CoCu₃ (No. 12) was studied in PBEsol, where its density of states N(E) averaged over approximately E_F ± 0.4 eV equals 0.669 states/eV per atom, its spin polarization near the Fermi level equals -48.60 %, its highest phonon frequency at q = 0 for the cell used in the calculation equals 282.7 1/cm and its max. atomic spin moment m_s equals 1.536 μ_B.
AgAl₂NaS₄ (No. 82) ((001) in-plane biaxial strain of +2%, no out-of-plane cell relaxation) was studied in r2SCAN+D3(BJ), where its strain energy equals 6.999 meV/atom and its half-trace of the in-plane stress tensor (compression negative) equals 2.481 GPa.